First-principles data

Within GGA-PBE, La2NiAlO6 (space group P4/mmm) (at 5 GPa) is found to have a maximum local spin moment of 0.336 Bohr magnetons. Within GGA-PBEsol, Sc2TiBiO6 (space group R3) (+2.4% biaxial strain in the (11-20) plane, other dimensions held) is found to have a maximum local spin moment of 0.324 Bohr magnetons and a mean in-plane normal stress in the tension-positive convention of 7.015 GPa. Within r²SCAN, AgAlV3O8 (space group Cm) is found to have a maximum local spin moment of 1.190 Bohr magnetons. BaYCr3O7 (space group Cmm2) was studied in r²SCAN, where its maximum local spin moment equals 2.910 Bohr magnetons. NdOCl (space group Cmme) was studied in HSE, where its maximum local spin moment equals 2.831 Bohr magnetons. Within r²SCAN, Na4Fe3O6 (space group C2/m) is found to have a maximum local spin moment of 3.520 Bohr magnetons. Within r²SCAN, a nanosheet of TiBr3 (-0.75% uniaxial strain along the shortest lattice vector) is found to have a maximum local spin moment of 0.868 Bohr magnetons. Mn2ZrSnO6 (space group R3) was studied in GGA-PBEsol, where its maximum local spin moment equals 4.324 Bohr magnetons.